First-principles data

r²SCAN+rVV10, with faces that a learned potential relaxed and DFT didn't gives Ba2 S4 Sn1 (P21/c) a 5 nm particle formation energy from slabs optimized with a machine learning potential rather than DFT of -1.596 eV/atom.
r²SCAN, with faces that a learned potential relaxed and DFT didn't predicts that Ge1 O8 Zr3 (I-42m) has a 5 nm particle formation energy from slabs optimized with a machine learning potential rather than DFT of -3.117 eV/atom.
r²SCAN, with faces that a learned potential relaxed and DFT didn't predicts that Ba2 Mg1 O3 (C2/c) has a 5 nm particle formation energy from slabs optimized with a machine learning potential rather than DFT of -2.676 eV/atom.
r²SCAN, with faces that a learned potential relaxed and DFT didn't predicts that AlB2-type vanadium diboride (P6/mmm) has a 5 nm particle formation energy from slabs optimized with a machine learning potential rather than DFT of -0.602 eV/atom.
r²SCAN+rVV10, with faces that a learned potential relaxed and DFT didn't predicts that CuSn2Sb3 (Cc) has a 5 nm particle formation energy from slabs optimized with a machine learning potential rather than DFT of 0.189 eV/atom.
r²SCAN, with faces that a learned potential relaxed and DFT didn't predicts that BiMg2O2(PO4) (Cmcm) has a 5 nm particle formation energy from slabs optimized with a machine learning potential rather than DFT of -2.397 eV/atom.
r²SCAN+rVV10, with faces that a learned potential relaxed and DFT didn't predicts that Ca2Cu2Sn3 (Cmcm) (face: (0 1 1)) has a 5 nm particle formation energy from slabs optimized with a machine learning potential rather than DFT of -0.281 eV/atom.
r²SCAN, with faces that a learned potential relaxed and DFT didn't gives Y5Mo2O12 (C2/m) (face: (0 0 1)) a 5 nm particle formation energy from slabs optimized with a machine learning potential rather than DFT of -3.205 eV/atom.
r²SCAN, with faces that a learned potential relaxed and DFT didn't predicts that O1 Zr3 (P6322) has a 5 nm particle formation energy from slabs optimized with a machine learning potential rather than DFT of -1.222 eV/atom.
r²SCAN+rVV10, with faces that a learned potential relaxed and DFT didn't predicts that Al1 Cu2 Ga1 Te4 (I-4) has a 5 nm particle formation energy from slabs optimized with a machine learning potential rather than DFT of -0.242 eV/atom.
r²SCAN, with faces that a learned potential relaxed and DFT didn't predicts that Ba3 Co1 O5 (I4/mcm) (face: (0 0 1)) has a 5 nm particle formation energy from slabs optimized with a machine learning potential rather than DFT of -2.289 eV/atom.
r²SCAN+rVV10, with faces that a learned potential relaxed and DFT didn't predicts that Rh1 S6 Ta3 (P6322) has a 5 nm particle formation energy from slabs optimized with a machine learning potential rather than DFT of -0.981 eV/atom.